Calculated properties

| Crystal | Method | Remark | Log10 of the reaction probability per collision (100 °C, high-pressure limit) | Log10 of the reaction probability per collision (200 °C, high-pressure limit) | Log10 of the reaction probability per collision (300 °C, high-pressure limit) | Log10 of the reaction probability per collision (400 °C, high-pressure limit) |
|---|---|---|---|---|---|---|
| the gas-phase oxidative addition Ru(C2H5)Cp(CO) + H2O → RuH(C2H5)Cp(OH)(CO) | transition-state theory with Eckart tunneling on ωB97M-V//ωB97X-D3(BJ) | this method missed its lab check on rates; may be far slower at low pressure | -19.3 | -16.2 | -14.1 | -12.6 |